amorphous SiO<sub>2</sub> with 4.1×10¹⁴ OH/cm², reaction O-H* + HfCpCl3 → O-Hf(C5H5)Cl2* + HCl (HfCpCl3 = trichloro(cyclopentadienyl)hafnium) at a full inhibitor layer of acetic acid (bound by AcOH + OH* → C2H3O2* + H2O; 3.4 per nm²), less one molecule per cell,, 1.45 nm² supercell, gas pressure 10 Pa | transition-state theory on optB88-vdW//r²SCAN+rVV10 (remark: not checked against measurements; one patch of a glass that a learned potential made; the slab has a lower form; with estimated vibrations) | Arrhenius activation energy of the reaction from the adsorbed state at 250 °C: 0.54 eV | log10 of the surface reaction rate constant relative to the adsorbed state, k in s⁻¹, T = 250 °C: 7.9 | log10 of the reverse rate constant in s⁻¹ at 250 °C: 11.0 | Arrhenius activation energy for desorption of the gaseous product at 250 °C: 0.28 eV | common logarithm of k<sub>des</sub> in s⁻¹ for the volatile product at 250 °C: 11.8 | log10 of the fraction of impinging molecules that react at 250 °C: -0.7